Calculations on the [011] step on the (100) surface of Co (Fm$\bar{3}$m) (no reconstruction, monolayer-high, from the (3 $\bar{1}$ 1) vicinal surface with 3.7 Å wide terraces) with LDA on rescaled PBEsol geometries (remark: such dipoles came out smaller than the few measured ones) yield an electric dipole moment of one repeat length of step (positive for work function change ΔΦ < 0) of 0.061 D.
With r2SCAN+rVV10 on rescaled PBEsol geometries, we obtain for the {100}-microfaceted close-packed step (A step) on the (111) surface of Pt (Fm$\bar{3}$m) (no reconstruction, monolayer-high, from the (112) vicinal surface with 6.4 Å wide terraces) (remark: such dipoles came out smaller than the few measured ones) an electric dipole moment of one repeat length of step (positive for work function change ΔΦ < 0) of 0.072 D.